First-principles data

bixbyite In2O3, Mo-for-In substitution neighboring interstitial O, charge +3, on the In site with 6 O at 2.13 to 2.23 Å, atom: Mo with 7 O at 1.84 to 2.10 Å, part of the defect / r2SCAN ΔSCF (remark: such values missed their lab check, which had only other elements) / initial-state part of the Mo 3d shift (relative to Mo on In's site at charge +3): 0.12 eV
bixbyite-structure Y2O3(111) fluorinated to 3.1 F per nm², reaction Y(OCH3)2* + F* + CH3OH(g) → Y(OCH3)3* + HF(g) at a top Y atom (originally bonded to 3 O and 3 F), periodic surface cell, 1.94 nm² in area / RPBE//r2SCAN+rVV10 (remark: not checked against measurements) / reaction energy of the ligand's uptake: 0.82 eV
amorphous HfO2 with 6.7 OH groups/nm², surface Hf atom (bonded to 6 O, and to Cl of the adsorbate; 3.2 Å below the adsorbate-free surface's top heavy atom; one of 2 alike) beside reacted WCl6 (split into Cl5W (on Hf and O) and Cl (on Hf)), adsorbed at an areal density of 0.84/nm² / PBEsol ΔSCF on r2SCAN+rVV10 geometries (remark: its lab check passed, but had no case like this; one small patch, and a learned potential made the glass; its calibration, in a metal, may not carry over; other products may be lower; less sure for a transition metal in a compound) / core-level Hf 4f7/2 binding energy (from the vacuum level of the adsorbate-free surface, calibrated to one measured line): 20.81 eV
α-quartz SiO2 (space group P3_221), Sn-for-Si substitution neighboring an interstitial Cu atom, charge +2, spin 1/2, about C1 symmetry, nucleus: O with 2 Si at 1.68 Å and 1 Cu at 1.91 Å, 1.91 Å from the atom with the most spin / r2SCAN on HSE06 geometries (remark: in a test radical the isotropic part was over 25% off the all-electron value) / isotropic ¹⁷O hyperfine coupling a: -31.4 MHz / axial ¹⁷O hyperfine coupling b (A∥ = a + 2b): -11.5 MHz